Computed values

At the PBEsol on HSE06 geometries level, Va_O-Va_O in sinoite (disilicon dinitride oxide) (charge +1, spin 1/2, about Cs symmetry, nucleus: N with 3 Si at 1.69 to 1.78 Å, 1.69 Å from the atom with the most spin, mean of 2 alike) (remark: this charge is never the stable one) shows an isotropic ¹⁴N hyperfine coupling a of 11.4 MHz, an axial ¹⁴N hyperfine coupling b (A∥ = a + 2b) of 3.04 MHz, a quadrupole coupling eQVzz/h of ¹⁴N of -2.02 MHz and a net spin on the atom (in its Voronoi cell) of 0.061 electrons. At the DD-PBE0 on HSE06 geometries level, the P_N defect in aluminum nitride (charge +1, spin 1/2, about C3v symmetry, nucleus: N with 4 Al at 1.85 to 1.91 Å, 3.11 Å from the atom with the most spin, mean of 3 alike) shows an isotropic ¹⁴N hyperfine coupling a of 6.66 MHz, an axial ¹⁴N hyperfine coupling b (A∥ = a + 2b) of 3.59 MHz, a quadrupole coupling eQVzz/h of ¹⁴N of -0.23 MHz and a net spin on the atom (in its Voronoi cell) of 0.066 electrons. At the r2SCAN on HSE06 geometries level, the Si_N defect in gallium(III) nitride (charge 0, spin 1/2, about C1 symmetry, nucleus: N with 4 Ga at 1.93 to 1.97 Å, 3.26 Å from the atom with the most spin) (remark: in a test radical the isotropic part was over 25% off the all-electron value) shows an isotropic ¹⁴N hyperfine coupling a of 13.3 MHz and an axial ¹⁴N hyperfine coupling b (A∥ = a + 2b) of 3.93 MHz. At the DD-PBE0 on HSE06 geometries level, C_Si-C_N in β-silicon nitride [P63/m] (charge +2, spin 1/2, on the N site with 3 Si at a mean 1.73 Å, about Cs symmetry, nucleus: N with 3 Si at 1.73 to 1.76 Å, 3.04 Å from the atom with the most spin, mean of 2 alike) shows an isotropic ¹⁴N hyperfine coupling a of 2.92 MHz, an axial ¹⁴N hyperfine coupling b (A∥ = a + 2b) of 1.16 MHz, a quadrupole coupling eQVzz/h of ¹⁴N of -2.00 MHz and a net spin on the atom (in its Voronoi cell) of 0.021 electrons. At the HSE level, a vacancy of B next to interstitial H in h-BN [P63/mmc] (at the measured lattice, charge -1, spin 1/2, about C2v symmetry, nucleus: N with 3 B at 1.43 to 1.47 Å, 2.45 Å from the atom with the most spin, mean of 2 alike) shows an isotropic ¹⁴N hyperfine coupling a of 7.12 MHz, an axial ¹⁴N hyperfine coupling b (A∥ = a + 2b) of 1.31 MHz, a quadrupole coupling eQVzz/h of ¹⁴N of 0.07 MHz, a net spin on the atom (in its Voronoi cell) of 0.020 electrons, a net s spin on the atom (in its PAW sphere) of 0.003 electrons and a net p spin on the atom (in its PAW sphere) of 0.015 electrons. At the r2SCAN on HSE06 geometries level, N_O-N_O in sapphire (aluminium oxide) (charge -1, spin 1/2, about C1 symmetry, nucleus: N with 4 Al at 1.87 to 1.99 Å, part of the defect and with the most spin) (remark: in a test radical the isotropic part was over 25% off the all-electron value) shows an isotropic ¹⁴N hyperfine coupling a of 38.1 MHz and an axial ¹⁴N hyperfine coupling b (A∥ = a + 2b) of 30.1 MHz. At the PBEsol on HSE06 geometries level, Cu_i-N_O in low quartz (silicon dioxide) (charge +1, spin 1/2, about C1 symmetry, nucleus: N with 2 Si at 1.68 Å and 1 Cu at 1.82 Å, part of the defect, 1.82 Å from the atom with the most spin) shows an isotropic ¹⁴N hyperfine coupling a of 5.68 MHz, an axial ¹⁴N hyperfine coupling b (A∥ = a + 2b) of 14.6 MHz, a quadrupole coupling eQVzz/h of ¹⁴N of -1.67 MHz and a net spin on the atom (in its Voronoi cell) of 0.303 electrons. At the HSE level, N_O-Ge_In in bixbyite indium sesquioxide (charge +1, spin 1/2, on the In site with 6 O at a mean 2.18 Å, about C1 symmetry, nucleus: N with 1 Ge at 1.96 Å and 3 In at 2.21 to 2.50 Å, part of the defect and with the most spin) (remark: this charge is never the stable one) shows an isotropic ¹⁴N hyperfine coupling a of 25.8 MHz, an axial ¹⁴N hyperfine coupling b (A∥ = a + 2b) of 37.1 MHz, a quadrupole coupling eQVzz/h of ¹⁴N of 4.80 MHz, a field-gradient asymmetry η of 0.49, a net spin on the atom (in its Voronoi cell) of 0.833 electrons and a net s spin on the atom (in its PAW sphere) of 0.020 electrons.